DFT results

C2N2 (Pbca), (100) surface, atoms: as cut, against: Si by HSE06, as a correction to r2SCAN+rVV10 -> ionization energy (HSE06) 10.53 eV, EA (HSE06) 4.61 eV
YFeSi₂ (#63), (170) face by r²SCAN -> E_surf 1.37 J m-2
strontium arsenate (#166) by the study of doping limits (r2SCAN+rVV10, against HSE06's band edges) -> n-type doping limit below the CBM 1.39 eV, p-type doping limit relative to the valence band maximum 1.41 eV, lesser of the p-type doping limit above EV and the n-type doping limit below EC 1.39 eV
MnAu₃(BrO₃)₆ (#2) by r²SCAN -> bulk modulus 17 GPa